[DFT (PBEsol)] monoclinic Ga₇P₂As₅ (#8), neutral V_{As} center (site 5 of 5), 28-atom cell, chemical potentials of the pure elements: defect formation energy = 3.2 eV
[PET-OMAD-S (machine-learned potential)] rhombohedral InGa₃P₃As (#160), neutral P_{Ga} center (site 2 of 3), 32-atom cell, chemical potentials of the pure elements: defect formation energy = 2.1 eV
[DFT (PBEsol)] tetragonal MoFe₄ (#87), neutral V_{Mo} center, in the molybdenum-rich limit, using a cell of 25 atoms (remark: doubtful): defect formation energy = 2.7 eV
[TM] rhombohedral Mg₂In₃ (#166), neutral V_{In} center (next to 9 In and 3 Mg), in the indium-rich limit, using a cell of 35 atoms (remark: doubtful: it includes the strain energy of another functional's geometry): defect formation energy = 0.8 eV
[mBEEF] monoclinic Ga₄Al₃As₆Sb (#8), neutral As_{Al} center (site 1 of 3), 56-atom cell, chemical potentials of the pure elements (remark: doubtful: it includes the strain energy of another functional's geometry): defect formation energy = 2.4 eV
[DFT (PBEsol)] tetragonal ScTe (#129), neutral Teᵢ center, in the scandium-rich limit, using a cell of 32 atoms: defect formation energy = 5.4 eV
[MS1] orthorhombic V₃O₇ (#59), neutral v_{V} center (8-fold site), in the oxygen-rich limit, using a cell of 40 atoms (remark: doubtful: it includes the strain energy of another functional's geometry): defect formation energy = 0.6 eV
[PET-MAD-S 1.6 (machine-learned potential)] tetragonal RuRh₂NiAl₄ (#99), neutral V_{Al} center (next to 6 Al, 4 Rh and 4 Ru), 32-atom cell, chemical potentials of the pure elements: defect formation energy = 3.8 eV
[N12] tetragonal TaNi₉Sb₂ (#123), neutral V_{Ni} center (site 1 of 4), 48-atom cell, chemical potentials of the pure elements (remark: doubtful: it includes the strain energy of another functional's geometry): defect formation energy = 2.3 eV
[optB88-vdW] rhombohedral Sr₂Rh₃Zn (#166), neutral V_{Zn} center, 24-atom cell, chemical potentials of the pure elements (remark: doubtful: it includes the strain energy of another functional's geometry): defect formation energy = 2.2 eV
[DFT (PBEsol)] monoclinic FrAgF₅ (#12), neutral Cuᵢ center, 28-atom cell, chemical potentials of the pure elements (remark: doubtful): defect formation energy = -1.5 eV
[PET-MAD-S 1.6 (machine-learned potential)] TaW2Mo5 (I4/mmm), neutral W-on-Ta antisite, 32-atom cell, from the pure elements: defect formation energy = 0.5 eV
[r2SCAN+D3(BJ)] orthorhombic Cd₃ZnSe₂Te₂ (#38), neutral V_{Zn} center, 32-atom cell, chemical potentials of the pure elements (remark: doubtful: it includes the strain energy of another functional's geometry): defect formation energy = 2.8 eV
[r2SCAN meta-GGA] Rh3Co (P63/mmc), neutral Rh-on-Co antisite, 24-atom cell, Co-rich: defect formation energy = 0.3 eV
[DFT (PBEsol)] orthorhombic Sc₂Zn₃Si (#69), neutral V_{Zn} center (site 2 of 2), 36-atom cell, chemical potentials of the pure elements: defect formation energy = 1.5 eV
[PET-MAD-S 1.6 (machine-learned potential)] monoclinic In₅Ga₃As₃Sb₅ (#8), neutral V_{In} center (site 4 of 5), 32-atom cell, chemical potentials of the pure elements: defect formation energy = 2.5 eV
[HSE06 hybrid DFT] tetragonal Ba₂CaAu₃Sn₄ (#115), neutral Ca_{Ba} center, 30-atom cell, chemical potentials of the pure elements (remark: doubtful: it includes the strain energy of another functional's geometry): defect formation energy = 0.7 eV
[MACE-MPA-0 (machine-learned potential)] CaPdIn (P31m), neutral H interstitial, 27-atom cell, from the pure elements: defect formation energy = -0.3 eV
[r2SCAN meta-GGA] cryolite-type Na₃FeF₆, neutral V_{F} center (site 1 of 3), 40-atom cell, chemical potentials of the pure elements: defect formation energy = 4.7 eV
[DFT-LDA] VZrCN (R-3m), neutral Zr-on-V antisite, 32-atom cell, from the pure elements (remark: doubtful: it includes the strain energy of another functional's geometry): defect formation energy = -2.1 eV
[MACE-MPA-0 (machine-learned potential)] trigonal YAuIn (#157), neutral Au_{In} center, 27-atom cell, chemical potentials of the pure elements: defect formation energy = -0.2 eV
[BEEF-vdW] TiNb2WC2 (Pm), neutral Ti interstitial, 24-atom cell, from the pure elements (remark: doubtful: it includes the strain energy of another functional's geometry): defect formation energy = 5.1 eV
[vdW-DF2] cubic HfAg₃S₄ (#215), neutral V_{S} center, 32-atom cell, chemical potentials of the pure elements (remark: doubtful: it includes the strain energy of another functional's geometry): defect formation energy = 1.6 eV
[WC] trigonal TlNiGaF₆ (#149), neutral Tlᵢ center, 27-atom cell, chemical potentials of the pure elements (remark: doubtful: it includes the strain energy of another functional's geometry): defect formation energy = 1.1 eV